When Cu<sub>8</sub>Au [No. 139] is calculated with r²SCAN (remark: metallic, and in good metals electrons carry most of the heat), the ratio of bulk modulus to shear modulus is 3.04, the P-wave velocity V<sub>P</sub> is 4.68 km s⁻¹, the v<sub>t</sub> is 2.24 km s⁻¹, the Debye sound velocity v<sub>D</sub> is 2.52 km s⁻¹, the θ<sub>D</sub> is 326 K and the minimum lattice thermal conductivity κ<sub>min</sub> is 0.96 W/(m·K).
When Pd<sub>3</sub>AgAu<sub>3</sub> [No. 176] is calculated with r²SCAN, the Re ε<sub>r</sub> at 633 nm wavelength is -6.5 and the ε<sub>2</sub> at 633 nm is 19.
We ran r²SCAN+rVV10 shifted to the HSE06 gap on Cs<sub>2</sub>AcNpSe<sub>4</sub> [No. 10] and found that its calculated excess of the optical onset over the energy gap is 0.10 eV, its energy at which direct absorption first reaches 10 per micrometre is 3.98 eV, its α at 589 nm (direct transitions only) is 1.6 per μm and its ideal solar conversion efficiency of a 0.5 micron thick PV cell without phonon-assisted absorption is 21.7 %.
When MgHf2Zr3 [P4/mmm] is calculated with r²SCAN, the C<sub>11</sub> is 159 GPa, the C<sub>12</sub> is 30.0 GPa, the C<sub>13</sub> is 64.8 GPa, the C<sub>33</sub> is 79.8 GPa, the C<sub>44</sub> is 58.8 GPa and the C<sub>66</sub> is 28.7 GPa.
When CeSm2YN4 [P2/m] is calculated with r²SCAN, the net magnetisation (Sm-4f moments not included) is 0.47 μB per formula unit, the magnetic polarization J without the 4f moments of samarium is 0.043 T and the degree of spin polarisation at the Fermi energy in per cent (samarium 4f moments omitted) is 70.
We ran r²SCAN+rVV10 on CsRb<sub>2</sub>TlCl<sub>6</sub> [No. 148] and found that its zz component of the Cs electric-field-gradient tensor in its principal axis system is 6.23 ×10²¹ V/m², its (V<sub>xx</sub> − V<sub>yy</sub>)/V<sub>zz</sub> at the Cs site is 0.00, its modulus of the cesium nuclear quadrupole coupling e²Qq/h is 0.517 MHz, its Cs NQR frequency ν<sub>NQR</sub> (highest line) is 0.111 MHz, its zz component of the Rb electric-field-gradient tensor in its principal axis system is 2.39 ×10²¹ V/m² and its (V<sub>xx</sub> − V<sub>yy</sub>)/V<sub>zz</sub> at the Rb site is 0.00.
We ran r²SCAN on PdPtAl<sub>2</sub> [No. 4] and found that its width of the hyperbolic region is 0.00 eV and its mean interband ε″ (800–2500 nm) is 29.
We ran r²SCAN on PtRhSbO6 [P-31c] and found that its Bader partial charge averaged over Pt sites is 1.64 e, its Bader partial charge averaged over Rh sites is 1.51 e, its Bader partial charge averaged over Sb sites is 3.04 e and its Bader partial charge averaged over O sites is -1.03 e.
We ran r²SCAN+rVV10 shifted to the HSE06 gap on C<sub>28</sub>H<sub>16</sub>Br<sub>4</sub>N<sub>4</sub> [No. 2] and found that its index of refraction at 18° to the b-axis for a wavelength of 589 nm is 1.75, its refractive index at 589 nm at 34° to the c axis is 2.29 and its refractive index at 589 nm in a direction 43° from the a axis is 2.58.
When Rb<sub>2</sub>CuF<sub>5</sub> [No. 123] is calculated with r²SCAN, the formation energy is -2.44 eV per atom.
We ran r²SCAN on HfRhPdIn [No. 216] and found that its formation energy is -0.77 eV per atom.
We ran r²SCAN on Zr21S8 [I4/m] and found that its atomic volume is 19.8 Å³ per atom.
When Ba<sub>2</sub>ZrSe<sub>2</sub>S<sub>2</sub> [No. 139] is calculated with r²SCAN+rVV10, the zz component of the Ba electric-field-gradient tensor in its principal axis system is -2.35 ×10²¹ V/m², the (V<sub>xx</sub> − V<sub>yy</sub>)/V<sub>zz</sub> at the Ba site is 0.00, the modulus of the barium nuclear quadrupole coupling e²Qq/h is 13.4 MHz, the Ba NQR frequency ν<sub>NQR</sub> (highest line) is 6.70 MHz, the zz component of the Zr electric-field-gradient tensor in its principal axis system is 2.29 ×10²¹ V/m² and the (V<sub>xx</sub> − V<sub>yy</sub>)/V<sub>zz</sub> at the Zr site is 0.00.
When MgIr<sub>4</sub>Ge<sub>6</sub> [No. 121] is calculated with r²SCAN, the CIELAB lightness L* is 69, the color coordinate a* is 0.00, the b* coordinate in CIELAB colour space is -5 and the chroma C* is 5.
We ran r²SCAN on Ba2IrZn2 [C2/m] and found that its atomic volume is 29.6 Å³ per atom.
We ran r²SCAN+rVV10 on CsAtCl2 [R-3m] and found that its Bader partial charge averaged over Cs sites is 0.86 e, its Bader partial charge averaged over At sites is 0.40 e and its Bader partial charge averaged over Cl sites is -0.63 e.
We ran r²SCAN on CoRh5Ga6 [Immm] and found that its net magnetization is 0.00 μ_B/atom.
We ran r²SCAN+rVV10 on BaS<sub>2</sub> [No. 71] and found that its energy above the convex hull is 49 meV per atom, its cohesive energy is 4.44 eV per atom and its density ρ is 3.71 g cm⁻³. In experiments on BaS2 (YbS2 type, C2/c), the density is 3.84 g/cm³ (single crystal, X-ray density, X-ray diffraction).
When Ta3V8Sn [P3m1] is calculated with r²SCAN, the Re ε<sub>r</sub> at 633 nm wavelength is 1.6 and the ε<sub>2</sub> at 633 nm is 30.
We ran r²SCAN on Sr<sub>4</sub>MgRu<sub>3</sub>O<sub>12</sub> [No. 229] and found that its average atomic basin volume of strontium from Bader analysis is 15.8 Å³, its average atomic basin volume of magnesium from Bader analysis is 4.3 Å³, its average atomic basin volume of ruthenium from Bader analysis is 9.6 Å³ and its average atomic basin volume of oxygen from Bader analysis is 12.3 Å³.
When BiAlCl<sub>6</sub> [No. 14] is calculated with r²SCAN+rVV10, the bulk modulus is 11 GPa.
We ran r²SCAN+rVV10 on KAgPuSe<sub>3</sub> [No. 63] and found that its formation energy is -1.29 eV per atom.
We ran r²SCAN on Sc<sub>6</sub>PdZn<sub>3</sub> [No. 11] and found that its formation energy is -0.38 eV per atom.
When TaNb5Pt2 [P-4m2] is calculated with r²SCAN, the ħω_p (intraband, unscreened) is 2.57 eV, the minimum unscreened plasma energy over polarizations is 2.50 eV, the energy of the lowest plasmon mode is 16.33 eV, the plasmonic quality factor −ε<sub>1</sub>/ε<sub>2</sub> at 633 nm is 0.14, the fraction of incident sunlight absorbed by an opaque specimen is 33 % and the visible transmittance T<sub>vis</sub> at a film thickness of 10 nm is 11 %.